Simulation summary

With LDA, we obtain for a WSSe/WSSe bilayer whose lower layer has its S side up and upper layer its S side down (Se-W-S then S-W-Se from the bottom), stacked midway between AbA BcB and AbA CaC (ε_biaxial = -4%, registry given bottom first, anions in caps) (remark: not checked against measurements) an energy relative to AbA BcB stacking of 16.38 meV per unit cell and a spacing of the atomic planes bounding the van der Waals gap of 3.101 angstrom.
With r2SCAN+rVV10, we obtain for a bilayer of H-WSTe (S-W-Te from the bottom) with its upper layer shifted 5/6 of the cell's long diagonal from AbA AbA stacking (sites lettered from the bottom, anions in capitals, AbA BcB is at 1/3) (remark: not checked against measurements; rough, as the gap is nearly or fully closed) an energy relative to AbA BcB stacking of 52.53 meV per unit cell, a spacing of the atomic planes bounding the van der Waals gap of 3.690 angstrom and a potential step ΔV (upper minus lower vacuum) of 2733.5 mV.
With r2SCAN+rVV10, we obtain for a parallel bilayer of H-WTe2 with its upper layer shifted 1/6 of the cell's long diagonal from AbA AbA stacking (sites lettered from the bottom, anions in capitals, AbA BcB is at 1/3) (remark: not checked against measurements) an energy relative to AbA BcB stacking of 51.50 meV per unit cell, a spacing of the atomic planes bounding the van der Waals gap of 3.995 angstrom and a potential step ΔV (upper minus lower vacuum) of -8.1 mV.
With r2SCAN+rVV10, we obtain for a MoSSe/MoSSe bilayer whose lower layer has its S side up and upper layer its S side down (Se-Mo-S then S-Mo-Se from the bottom), stacked midway between AbA BcB and AbA CaC (ε_biaxial = +2%, registry given bottom first, anions in caps) (remark: not checked against measurements) an energy relative to AbA BcB stacking of 17.08 meV per unit cell and a spacing of the atomic planes bounding the van der Waals gap of 3.147 angstrom.